Calculated properties

PBEsol gives Y8ON (No. 5) (periodic 1/1 multilayer) a formation enthalpy of -0.8 eV atom⁻¹.
HSE06 predicts that Be8CoIrAl2 (No. 115) (periodic 2/2 multilayer) has a median optical transition energy E_med of 3.650 eV.